DFT results

We ran r²SCAN on an O atom (bonded to 2 In and 2 Zn; 2.44 Å from the defect) at an O vacancy holding one H (charge +1; as H on metal; the missing O was bonded to 2 In and 2 Zn; nearest metals Zn at 1.9 Å, In at 2.0 Å, Zn at 2.3 Å, In at 2.4 Å and Zn at 3.3 Å) in indium zinc oxide (amorphous, 1 In per 2 Zn) (remark: such values missed their lab check; a learned potential made the glass) and found that its C_Q(¹⁷O) is -1.59 MHz and its asymmetry parameter η of the electric field gradient tensor is 0.89.

When an O atom (bonded to 3 In and 1 Ga; 3.64 Å from the defect) at an O vacancy (charge +2; the missing O was bonded to 4 In; nearest metals In at 2.2 Å, In at 2.3 Å, In at 2.3 Å, In at 2.5 Å and In at 3.6 Å) in indium gallium oxide (amorphous, 2 In per 1 Ga) is calculated with HSE06 on r2SCAN geometries (remark: such values missed their lab check; a learned potential made the glass), the C_Q(¹⁷O) is 1.68 MHz.

When an O atom (bonded to 1 In, 1 Ga and 1 Zn; 3.25 Å from the defect) at interstitial H (charge -1; as a hydroxyl; nearest metals Zn at 2.7 Å, Ga at 2.7 Å, Ga at 2.9 Å, In at 2.9 Å and Ga at 3.2 Å) in amorphous In-Ga-Zn oxide (In:Ga:Zn = 1:3:2) is calculated with r²SCAN (remark: such values missed their lab check; a learned potential made the glass; metals trap two of the electrons, and in HSE06 such forms are almost never as stable as charge +1), the C_Q(¹⁷O) is 5.06 MHz and the asymmetry parameter η of the electric field gradient tensor is 0.40.

When an O atom (bonded to 1 In and 2 Zn; 2.92 Å from the defect) at interstitial H (charge -1; as a hydroxyl; nearest metals Zn at 2.5 Å, Zn at 2.6 Å, Zn at 2.6 Å, In at 2.7 Å and In at 2.8 Å) in indium zinc oxide (amorphous, 2 In per 1 Zn) is calculated with HSE06 on r2SCAN geometries (remark: such values missed their lab check; a learned potential made the glass; it may ionize in a larger cell; metals trap two of the electrons, and in HSE06 such forms are almost never as stable as charge +1), the C_Q(¹⁷O) is 6.05 MHz.

We ran LAK on r2SCAN geometries on an O atom (bonded to 2 In and 2 Ga; 3.66 Å from the defect) at an O vacancy (charge 0; the missing O was bonded to 3 In and 1 Ga; nearest metals Ga at 1.6 Å, In at 2.0 Å, In at 2.6 Å, In at 2.6 Å and In at 3.6 Å) in In-Ga-Zn oxide (amorphous, 3:2:1 metal atomic ratio) (remark: such values missed their lab check; a learned potential made the glass) and found that its C_Q(¹⁷O) is 1.78 MHz.

We ran HSE06 on r2SCAN geometries on an O atom (bonded to 2 In and 1 Ga at 1.86 to 2.31 Å) in amorphous InGaZnO4 cooled from the melt at 3 K/ps (defect-free, quenched sample 6) (remark: such values missed their lab check; a learned potential made the glass) and found that its C_Q(¹⁷O) is -3.02 MHz.

When an O atom (bonded to 3 Ga; to 4 Ga without the defect; 2.48 Å from the defect) at an O vacancy holding one H (charge +1; as H on metal; the missing O was bonded to 2 Ga and 1 Zn; nearest metals Ga at 1.6 Å, Zn at 1.9 Å, Ga at 2.1 Å, Zn at 3.4 Å and Zn at 3.7 Å) in amorphous Ga-Zn oxide (Ga:Zn = 2:1) is calculated with HSE06 on r2SCAN geometries (remark: such values missed their lab check; a learned potential made the glass), the C_Q(¹⁷O) is 4.14 MHz.

We ran HSE06 on r2SCAN geometries on an O atom (bonded to 3 In and 1 Zn at 2.07 to 2.23 Å) in indium zinc oxide (amorphous, 5 In per 1 Zn) (defect-free, quenched sample 4) (remark: such values missed their lab check; a learned potential made the glass) and found that its C_Q(¹⁷O) is 1.32 MHz.